ZnCd3Te4 in R3m, no. 160; r²SCAN; mean electron effective mass: 0.10 electron masses